HSE06 predicts that Sn2PbSiO8 (Cmmm) has a calculated smallest valence-to-conduction band gap at the same k-point of 1.963 eV.